Computed values

compound; symmetry; system; theory; volume per atom [A^3/atom]
HfSnO4; Cmmm; -; DFT-LDA; 12.0
Na2LiTaS4; P-42m; -; DFT (PBEsol); 35.6
In2GaP3; P3m1; -2.25% (0001) biaxial strain; vdW-DF2; 25.6
MgBe2P2; P-3m1; -; DFT (PBEsol); 14.1
Ga3AlP3N; Pmm2; -; DFT (PBEsol); 17.4
W2TaVC4; R-3m; -; DFT (r2SCAN); 10.2
V4WCr; P4/mmm; -; hybrid DFT (HSE06); 13.2
Mg2PbSnSe4; P2/m; -; DFT (r2SCAN); 24.6